Simulation summary

Q: What does ωB97X-V give for the product complex for the gas-phase abstraction reaction ReCl5 + SiCl3 → ReCl4 + SiCl4 (quartet electronic state)?
A: The length of the Re–Cl bond that is cleaved in the reaction is 2.76 Å, the Mayer bond order (MBO) of the Re–Cl bond cleaved during the reaction is 0.24, the d(Si–Cl) for the bond formed by the reaction is 2.06 Å and the Si–Cl Mayer BO (bond made in the reaction) is 1.11.

Task: estimate the ωB97X-D3(BJ) result for the bimolecular gas-phase exchange ReF6 + AlCl3 → ReClF5 + AlCl2F.
Answer: d(Re–Cl) of the new bond in the first product 2.24 Å, Mayer bond index for the Re-Cl bond formed in the first product 1.22, Re Hirshfeld charge (first product) 0.84 e, r_Al–F (new bond in product 2) 1.64 Å, MBO(Al–F) for the new bond in the second product 1.15 and Hirshfeld charge on Al in the second product 0.64 e